- Nd₅Ir₂ in C2/c, No. 15: r2SCAN formation energy from the elements -0.58 eV atom⁻¹
- Zn₄CoSn₃P₁₆O₄₈ in P1, No. 1: r2SCAN calculated energy band gap 1.92 eV